| compound | space group | system | method | remark | A(⁹¹Zr) principal value (smallest in magnitude) [MHz] | intermediate-magnitude principal value of the ⁹¹Zr hyperfine tensor [MHz] | largest-magnitude principal value of the ⁹¹Zr hyperfine tensor [MHz] |
|---|---|---|---|---|---|---|---|
| monoclinic ZrO2 | P21/c | interstitial F next to interstitial H, charge -1, spin 1/2, about C1 symmetry, nucleus: Zr with 7 O at 2.06 to 2.23 Å, 3.42 Å from the atom with the most spin | hybrid DFT (HSE06) | hardly checked against measurements for such a metal; this charge is never the stable one; much of the isotropic part may be the PAW potential's error; the isotropic part is numerically unsure by about 3 MHz; the orbital term is left out, and may be large; the isotropic part lacks core polarization | -3.66 | -6.41 | -6.52 |
| ordered Hf0.5Zr0.5O2 | Pc | substitutional Fe on the Hf site (Fe_Hf), polar orthorhombic phase, Hf and Zr in alternate (001) planes, charge +2, spin 2, about C1 symmetry, nucleus: Zr with 7 O at 2.01 to 2.35 Å, 3.28 Å from the atom with the most spin | hybrid DFT (HSE06) | hardly checked against measurements for such a metal; a lower, rearranged state exists; the ground state is unsure; the isotropic part is numerically unsure by about 3 MHz; the isotropic part lacks core polarization | -3.07 | -3.13 | -4.87 |